Formula & System & Method & Remark & He ion energy required to give the threshold recoil in a head-on elastic collision [eV] & Ne ion energy required to give the threshold recoil in a head-on elastic collision [eV] & Ar ion energy required to give the threshold recoil in a head-on elastic collision [eV] & Kr ion energy required to give the threshold recoil in a head-on elastic collision [eV] & Xe ion energy required to give the threshold recoil in a head-on elastic collision [eV] & Threshold incident electron energy E$_{th}$ for knock-on ejection [keV] \\
\hline
clean W(110) + 14.2 F/nm² & recoil ejection of F from the surface, kick along the outward normal to the F atom, which has 2 F-W bonds to the surface and is outermost, 0.85 nm² cell at 0 K & r²SCAN molecular dynamics & this method missed its lab check on differences between elements' cohesive energies; from the kinematics of one elastic head-on hit from behind, so not a sputtering threshold & 9.42 & 5.42 & 6.20 & 8.99 & 12.3 & 44.9 \\
initially bare cubic TaN(100), then modified (N replaced by 3 F: 5.2 per nm²) & recoil ejection of F from the surface, kick along the outward normal to the F atom, which has 2 F-Ta bonds to the surface and is outermost, 0.77 nm² cell at 0 K & r²SCAN molecular dynamics & not checked against measurements; the fragment may still share charge with the slab where its flight was stopped; from the kinematics of one elastic head-on hit from behind, so not a sputtering threshold & 10.7 & 6.15 & 7.03 & 10.2 & 13.9 & 50.7 \\
(100) face of silicon, 2×1 reconstructed and covered with one hydrogen per dimer atom, after gaining 0.8 HF units per square nanometer & recoil ejection of H from the surface, kick along the outward normal to the H atom, which has 1 H-Si bond to the surface and lies 0.01 Å below the highest atom, 1.18 nm² cell at 0 K & r²SCAN molecular dynamics & this method missed its lab check on differences between elements' cohesive energies; from the kinematics of one elastic head-on hit from behind, so not a sputtering threshold & 5.61 & 19.9 & 37.6 & 76.8 & 119 & 1.66 \\
(110) face of In$_{0.5}$Ga$_{0.5}$As with no adsorbed species & recoil ejection of In from the surface, kick 25° from the outward normal at a random open azimuth to the In atom, which has 3 In-As bonds to the surface and lies 0.71 Å below the highest atom, 1.46 nm² cell at 0 K & r²SCAN molecular dynamics & not checked against measurements; a weaker kick sends it skimming sideways, and might free it in the end; from the kinematics of one elastic head-on hit from behind, so not a sputtering threshold & 47.1 & 12.1 & 8.01 & 6.29 & 6.16 & 257 \\